First-principles data

SiH$_{2}$I$_{2}$ adsorbed at the a-Al$_{2}$O$_{3}$ surface with an F density of 7.2 per nm², molecular adsorbate, areal density 0.90 nm⁻²
functional: HSE06-D3//r²SCAN+rVV10
remark: not checked against measurements; one small patch, and a learned potential made the glass; the surface is metastable, as it has a lower form
electronic adsorption energy ΔE$_{ads}$, exothermic negative: -1.08 eV

a-SiO$_{2}$ with 4.1 surface OH sites per nm², band of the O-H stretch of hydrogen-bonded OH bonded to Si (the lower in wavenumber of 2 such; one mode per cell) at the reacting site before the step O-H* + O-Hf(OH)3* → (O)2Hf(OH)2* + H2O (earlier: HfCl4 binds at O-H and loses Cl as HCl, then H2O replaces the grafted group's Cl with OH, releasing HCl (three times)), cell area 1.5 nm²
functional: r²SCAN+rVV10
remark: such values missed their lab check in r2SCAN+rVV10; one small patch, and a learned potential made the glass; rough for a hydrogen-bonded group
Morse-estimated fundamental ν$_{01}$: 2824 cm⁻¹

clean (110) surface of molybdenum, band of the in-plane vibration of H bonded to three Mo (the lower in wavenumber of 2 such; one mode per cell) at the reacting site after the step NMe2* → MeN=CH2* + H* (earlier: NMe2 is adsorbed alone), cell area 1.1 nm²
functional: DFT (PBEsol)
remark: such values missed their lab check in r2SCAN+rVV10; the product may have lower forms
wave number (harmonic): 765 cm⁻¹

*MoBr$_{4}$ + *H → *MoBr$_{3}$ + *HBr on tetragonal MoSi$_{2}$(112), Si-terminated, with 7.3 H/nm² preadsorbed, surface cell area 1.24 nm²
functional: RPBE//rev-vdW-DF2
remark: the surface itself rearranges; the layer rearranges into a higher form than its reference, and a lower one may exist; only an estimate, as no saddle converged
ΔE‡ from the separately adsorbed reactants: 1.75 eV

Be-substituted rocksalt MgO (1 Be_Mg per 16-f.u. cell), (111) film clamped to the lattice of VN, space group Cm, pseudocubic axes a ≤ b ≤ c
functional: DFT (LDA)
remark: the same calculation in r2SCAN+rVV10 missed its lab check; r2SCAN+rVV10 missed a lab check of how strain shifts anatase's soft mode
relative contribution of the soft mode to the lattice dielectric constant along a: 0.14
soft-mode fraction of the ionic dielectric tensor component ε$_{ion}$,bb: 0.14

Si-N bond-breaking reaction in wet etching of silicon nitride (modeled as a Si(NH$_{2}$)(OH)$_{2}$-NHSiH$_{3}$ cluster) by aqueous HF$_{2}$⁻ with NH$_{4}$⁺, associative mechanism, 3 additional explicit waters, preformed etchant complex at 1 mol/L
functional: LC-ωPBE-D3(BJ)/SMD//B3LYP-D4
remark: this method missed its lab check
Int3 adduct free energy vs. free reactants (25 °C): 4.7 kJ mol⁻¹
TS4 Gibbs energy ΔG referenced to the separate reactants at 25 °C (Si–N bond rupture): 13.1 kJ mol⁻¹
ΔG(separated reactants → product complex) at 25 °C: -54.4 kJ mol⁻¹

clean (0001) surface of ruthenium, band of the umbrella of CH3 bonded to three Ru (one mode per cell) at the reacting site before the step Me* → CH2* + H* (earlier: Me is adsorbed alone), cell area 1.0 nm²
functional: r²SCAN+rVV10
remark: not checked against measurements
infrared intensity per cell for polarization perpendicular to the surface: 19 km/mol

aqueous OH⁻ cleavage of the Si-Sb bond of the SiF$_{3}$-SbH$_{2}$ cluster, a model of antimony-doped silicon, microsolvated by 3 extra waters, 1 mol/L etchant, associative route
functional: ωB97M-V/SMD//B3LYP-D4
remark: this method missed its lab check
ΔG(separated reactants → product complex) at 25 °C: -148.8 kJ mol⁻¹

HfC (#225), vacancy-mediated migration of Al, on the C sublattice, in a pair with one C vacancy
functional: PBEsol on r²SCAN geometries
remark: the same calculation in r2SCAN missed its lab check
diffusion activation energy at constant vacancy concentration: 2.81 eV

hydroxylated ($\bar{1}$11) surface of monoclinic HfO$_{2}$ with 2.3 terminal and 2.3 bridging OH groups per nm², surface Hf atom (bonded to 6 O, and to O of the adsorbate; 1.6 Å below the adsorbate-free surface's top heavy atom) beside the adsorbed product of the step O-H* + O-Ga(OH)2* → (O)2Ga(OH)* + H2O (earlier: GaMe3 binds at O-H and loses Me as CH4, then H2O replaces the grafted group's Me with OH, releasing CH4 (twice)), adsorbed at an areal density of 0.76/nm²
functional: PBEsol ΔSCF on r²SCAN+rVV10 geometries
remark: its lab check passed, but had no case like this; its calibration, in a metal, may not carry over; the product may have lower forms; less sure for a transition metal in a compound
binding energy E$_{b}$ of the hafnium 4f7/2 level with respect to the vacuum level of the surface without adsorbates (calibrated to one measured line): 21.23 eV

the reaction N2H4* → NH2NH* + H* on Ir(111) precovered with 2.9 PF3 per nm², 1.03 nm² cell
functional: harmonic transition-state theory on r²SCAN+rVV10//rev-vdW-DF2
remark: the same calculation in rev-vdW-DF2 missed its lab check on clean surfaces' barriers
log10 of the forward rate coefficient in s⁻¹ at 200 °C: 5.8
log10 of the forward rate coefficient in s⁻¹ at 300 °C: 7.0
log10 of the forward rate coefficient in s⁻¹ at 400 °C: 7.9
log10 of the reverse reaction rate per site in s⁻¹ at unit coverages and 300 °C: 3.7

wurtzite AlN (#186), Al-site Li, charge -1, spin 1/2, about C3v symmetry, nucleus: Al with 4 N at 1.85 to 1.91 Å, 4.92 Å from the atom with the most spin, mean of 3 alike
functional: r²SCAN on HSE06 geometries
remark: the isotropic part lacks core polarization
²⁷Al isotropic hyperfine coupling constant: 1.37 MHz
axial part b of the aluminum-27 hyperfine interaction (A∥ = A$_{iso}$ + 2b): 0.78 MHz